Computed values

Formula; Case; Functional; Remark; Overall reaction energy per atom removed [eV]
fluorinated monoclinic HfO2(-111) surface at a F coverage of 18.3 nm⁻²; reaction Hf* + 4 F* + Hacac(g) → Hf vacancy + HfF3(acac)(g) + HF(g) at a top Hf atom (originally bonded to already come out onto the surface, 6.3 Å from its site, and has 6 F), after surface restructuring, in a cell of 1.31 nm²; RPBE//r2SCAN+rVV10; "r2SCAN+rVV10 missed its lab check on which materials etch; the surface has many rebuilt forms, and lower ones may exist; the surface is metastable, as it has a lower form"; 1.09